Calculated properties

Crystal; Space group; System; Method; Remark; Result
tetragonal hafnium silicate (HfSiO4); I41/amd, no. 141; point defect Ni_Si; r2SCAN meta-GGA; -; "unpaired electron count at charge -1 3; unpaired electron count at charge -2 2; local magnetic moment on the Ni atom in charge state -1, within its PAW sphere 1.95 μ_B; local magnetic moment on the Ni atom in charge state -2, within its PAW sphere 1.61 μ_B"
fluorinated bixbyite In2O3(111), with 3.4 F per nm²; -; reaction In* + 3 F* + 2 CH3COOH(g) → In vacancy + InF(CH3COO)2(g) + 2 HF(g) at a top In atom (originally bonded to 3 O and 3 F), 1.78 nm² cell; rev-vdW-DF2//r²SCAN+rVV10; r2SCAN+rVV10 missed its lab check on which materials etch; ΔE_rxn per atom removed (overall reaction) 4.50 eV